{"formula": "CSi2O6", "sg": "C222", "case": "at 12 GPa", "xc": "PBE", "volume per atom [Å³/atom]": 11.0}